Computed values

Compound  Space group  Method  Remark  Energy of mixing from BaTiO3 and SrTiO3 in the Pm-3m structure [meV/atom]
barium strontium titanium oxide (Ba₂SrTi₃O₉)  #164  SevenNet-0 (machine-learned potential)  doubtful: the cell and its end members may not have kept one structure  4.861
BaSr2Ti3O9  P-3m1  rigid-ion Morse (force field)  doubtful: the cell and its end members may not have kept one structure  3.460